First-principles data

Formula  Symmetry  Method  Remark  Volume per atom [Å³/atom]
monoclinic Au9Ni2Pt  C2/m  r²SCAN  doubtful  16